Formula, System, Theory, Remark, Isotropic ⁷³Ge hyperfine constant [MHz], b(⁷³Ge) (hyperfine tensor with A∥ = a + 2b) [MHz]
diamond-cubic Ge, "substitutional Ta impurity (Ta_Ge), at the measured lattice, charge -1, spin 1, about Td symmetry, nucleus: Ge with 4 Ge at 2.44 to 2.45 Å, 4.03 Å from the atom with the most spin, mean of 12 alike", r2SCAN on HSE06 geometries, the isotropic part lacks core polarization, -11.7, -0.35